Simulation summary

With optB88-vdW//rev-vdW-DF2, we obtain for the decomposition of adsorbed BHN(C(CH3)(NCH3))(CH3) to adsorbed N,N'-dimethylacetamidinate and adsorbed BH over Co(0001) (Me-amd: N,N'-dimethylacetamidinate) (remark: not checked against measurements) a reaction energy E_rxn, non-interacting separate adsorbates of 0.50 eV.
Calculations on Cl_i in niobium trialuminide (space group I4/mmm, no. 139) (most stable site, Cl taken from Cl2 gas) with RPBE on rescaled r²SCAN geometries (remark: not checked against measurements) yield a solution energy E_sol excluding zero-point energy of 5.15 eV and an energy of solution corrected for zero-point vibrations using r2SCAN frequencies of 5.19 eV.
With B3LYP-D4/C-PCM, we obtain for the intermediate in the aqueous oxidation of the Si-Si bond of SiH3-SiH3 (a cluster model of silicon) by HO2⁻ (4 further explicit waters, etchant at 1 mol/L, multistep oxidation; at this point: adduct) a d(Si–Si) for the bond to the leaving group of 2.350 Å, a new-bond length d(Si–O) of 1.971 Å and an angle θ between the newly formed bond and the bond to the leaving group (LG) of 93 deg.
Calculations on a neutral Pb atom on Ge's site in clean germanium (001) surface with a 2×1 reconstruction (1.28 nm² cell) with HSE06-D3(BJ)//r²SCAN+rVV10 (remark: r2SCAN+rVV10 missed its lab check) yield a segregation energy to the first (top) atomic layer from the 9th (negative = energetically favored) of -1.15 eV, a layer-9-to-layer-2 segregation energy, negative values favour segregation of -0.35 eV, an E(layer 3, between dimer rows) − E(layer 9) of -0.28 eV, an E_seg(9→4), inter-row site, negative = favourable of -0.19 eV and an E_seg, 9th → 6th layer (negative if favorable) of -0.02 eV.
With B3LYP-D4/C-PCM, we obtain for the first transition state (TS1) for OH⁻ attack on SiH2(GeH3)-GeH3 (a cluster representing SiGe) leading to Si–Ge bond rupture in water (no further explicit waters, etchant at 1 mol/L, associative path; at this point: Si-O forms) a Si–Ge_LG distance (LG: leaving group) of 2.380 Å, an imaginary-mode frequency νi (magnitude) of 84 cm⁻¹, a d(Si–O) of the forming bond of 2.865 Å and an angle between the incoming and leaving groups at the reaction center of 75 deg.
With ωB97M-V/C-PCM//B3LYP-D4, we obtain for the aqueous cleavage of the Ga-O bond of Ga(OH)2(H2O)-OZn(OH)(H2O)2 (a cluster model of an oxide of In, Ga, Zn or Sn, such as IGZO or ITO) by OH⁻ (3 further explicit waters, etchant at 1 mol/L, hydrolysis) (remark: this method missed its lab check; the change with temperature is unreliable; the metal has fewer neighbors than in many solids, so may react far more easily than its film; the metal may hold too few waters; ωB97M-V's barriers on metals are below measured ones; forms with a further bridge, which can be much lower, were left out) a log₁₀(k_TST/s⁻¹) per bond (80 °C, [etchant] = 1 M) of 8.8.
With r²SCAN+rVV10, we obtain for an O atom (in C2F3O2; bonded to C, and to Y of the surface) of the adsorbed product of the step OH* + CF3COOH → O2CCF3* + H2O on hydroxylated bixbyite Y2O3(111), with 3.1 bridging OH per nm² (coverage 0.52 per nm²) (remark: the product may have lower forms) a d_O-C of 1.24 Å, an O–Y(surf) bond length of 2.40 Å and a height z (z = 0 at the top heavy atom of the adsorbate-free surface) of 0.9 Å.
With ωB97M-V//ωB97X-D3(BJ), we obtain for the homogeneous gas reaction Al(CH3)2Cl + NH2 → Al(CH2)(CH3)Cl + NH3 (abstraction route) a ΔrH(298 K) of -33.2 kJ/mol, a free enthalpy of reaction ΔrG at 100 °C and 1 bar of -32.5 kJ/mol, a free enthalpy of reaction ΔrG at 200 °C and 1 bar of -32.8 kJ/mol, a free enthalpy of reaction ΔrG at 300 °C and 1 bar of -33.1 kJ/mol and a free enthalpy of reaction ΔrG at 400 °C and 1 bar of -33.5 kJ/mol.